| Compound | System | Method | Expectation value of S² at a separation of 0.45 Å | Expectation value of S² at a separation of 0.5 Å | Expectation value of S² at a separation of 0.6 Å | Expectation value of S² at a separation of 0.7 Å | Expectation value of S² at a separation of 0.8 Å | Expectation value of S² at a separation of 0.9 Å |
|---|---|---|---|---|---|---|---|---|
| an isolated pair of neutral Hf and Tl atoms | lowest electronic state found, spin-unrestricted | scalar-relativistic r2SCAN | 0.76 | 3.76 | 3.76 | 3.78 | 3.77 | 3.77 |